Computed values

Crystal  Space group  System  Theory  Remark  Variation in defect formation energy with Fermi level at the top of the valence band, charge state +1, isotropic volume change of -1.5% [meV]  Variation in defect formation energy with Fermi level at the top of the valence band, charge state +1, isotropic volume change of +1.5% [meV]  Formation enthalpy change of the defect in charge state +1 with -2% equibiaxial strain in the (001) plane, Fermi energy at the valence-band edge [meV]  Formation enthalpy change of the defect in charge state +1 with +2% equibiaxial strain in the (001) plane, Fermi energy at the valence-band edge [meV]  Strain-induced shift in formation energy for the lowest-energy defect orientation, uniaxial stress along [100], -1% strain, q = +1, EF = E_VBM [meV]  Strain-induced shift in formation energy for the lowest-energy defect orientation, uniaxial stress along [100], +1% strain, q = +1, EF = E_VBM [meV]
alpha-quartz SiO2  P3221  C on O's site next to S on O's site, in its lowest form at each charge  HSE06  the supercell may bias an open shell's anisotropy; not checked against measurements  2  13  -56  137  -45  -11